Calculated properties

Compound	Symmetry	System	Functional	Result
PdPtSn2	Pmn2_1, no. 31	-	PBEsol	volumetric mass density 11.70 g/cm3; average distance from each atom to its closest neighbor 2.659 angstrom; unit-cell edge length a 3.955 angstrom; b-axis lattice constant 6.109 angstrom; length of lattice vector c 6.330 angstrom; mean Pt-site bond distance (CN = 10) 2.887 angstrom
InBN2	Amm2	-	rev-vdW-DF2	volumetric mass density 5.317 g/cm3; average distance from each atom to its closest neighbor 1.651 angstrom; unit-cell edge length a 5.752 angstrom; b-axis lattice constant 2.816 angstrom; length of lattice vector c 17.78 angstrom; mean In-site bond distance (CN = 3) 2.140 angstrom
Mg5S2Se2Te	I4mm, no. 107	-	PBEsol	volumetric mass density 3.837 g/cm3; average distance from each atom to its closest neighbor 2.596 angstrom; unit-cell edge length a 3.852 angstrom; length of lattice vector c 27.48 angstrom; mean first-shell distance at the Mg site 2.719 angstrom
Cd3Ag2Cu7	P-4m2, no. 115	-	PBEsol	volumetric mass density 9.733 g/cm3; average distance from each atom to its closest neighbor 2.661 angstrom; unit-cell edge length a 3.811 angstrom; length of lattice vector c 11.72 angstrom; mean Cd-site bond distance (CN = 12) 2.718 angstrom
ordered AlP0.5Sb0.5	P3m1, no. 156	-	PBEsol	volumetric mass density 3.490 g/cm3; average distance from each atom to its closest neighbor 2.452 angstrom; unit-cell edge length a 4.095 angstrom; length of lattice vector c 6.773 angstrom; mean Al-site bond distance (CN = 4) 2.524 angstrom
MgHgZn2O4	Pm, no. 6	-	PBEsol	volumetric mass density 6.641 g/cm3; average distance from each atom to its closest neighbor 1.998 angstrom; unit-cell edge length a 5.425 angstrom; b-axis lattice constant 3.294 angstrom; length of lattice vector c 5.872 angstrom; β (conventional cell) 90.85 deg
TaNbCN	Pmm2	-	PBE	volumetric mass density 11.09 g/cm3; average distance from each atom to its closest neighbor 2.247 angstrom; unit-cell edge length a 2.872 angstrom; b-axis lattice constant 3.013 angstrom; length of lattice vector c 5.189 angstrom; mean Nb-site bond distance (CN = 6) 2.253 angstrom
PbV2SnO6	Fm-3m, no. 225	-	PBEsol	volumetric mass density 7.700 g/cm3; average distance from each atom to its closest neighbor 2.077 angstrom; unit-cell edge length a 7.673 angstrom; mean V-site bond distance (CN = 6) 1.918 angstrom
PbSnSe2	Pmm2, no. 25	-	PBE	volumetric mass density 6.863 g/cm3; average distance from each atom to its closest neighbor 2.971 angstrom; unit-cell edge length a 4.336 angstrom; b-axis lattice constant 6.141 angstrom; length of lattice vector c 4.396 angstrom; mean Se-site bond distance (CN = 6) 3.085 angstrom
cubic perovskite RbCaCl3	-	-	LDA	volumetric mass density 2.709 g/cm3; average distance from each atom to its closest neighbor 2.825 angstrom; unit-cell edge length a 5.219 angstrom; mean Rb-site bond distance (CN = 12) 3.690 angstrom
Pb2NbZrO6	Fm-3m, no. 225	-	r2SCAN	volumetric mass density 8.307 g/cm3; average distance from each atom to its closest neighbor 2.199 angstrom; unit-cell edge length a 8.220 angstrom; mean Nb-site bond distance (CN = 6) 2.012 angstrom
PbSrTi2O6	Fm-3m	-	PBEsol	volumetric mass density 6.775 g/cm3; average distance from each atom to its closest neighbor 2.115 angstrom; unit-cell edge length a 7.814 angstrom; mean Pb-site bond distance (CN = 12) 2.763 angstrom
PdNi3	R-3m, no. 166	collinear AFM, moments changing sign from one (11-20) plane to the next	PBE	volumetric mass density 9.655 g/cm3; average distance from each atom to its closest neighbor 2.514 angstrom
ordered TiS1.5Se0.5	P-3m1, no. 164	-	PBE+D3(BJ)	volumetric mass density 4.031 g/cm3; average distance from each atom to its closest neighbor 2.429 angstrom; unit-cell edge length a 3.387 angstrom; length of lattice vector c 22.47 angstrom; mean Ti-site bond distance (CN = 6) 2.442 angstrom
Pb2FeTaO6	P4/mmm	-	PBEsol	volumetric mass density 9.893 g/cm3; average distance from each atom to its closest neighbor 2.108 angstrom; unit-cell edge length a 3.951 angstrom; length of lattice vector c 8.036 angstrom; mean Ta-site bond distance (CN = 6) 1.977 angstrom
LiPO2	P4mm, no. 99	-	rev-vdW-DF2	volumetric mass density 2.620 g/cm3; average distance from each atom to its closest neighbor 1.841 angstrom; unit-cell edge length a 3.385 angstrom; length of lattice vector c 3.868 angstrom; mean P-site bond distance (CN = 4) 1.820 angstrom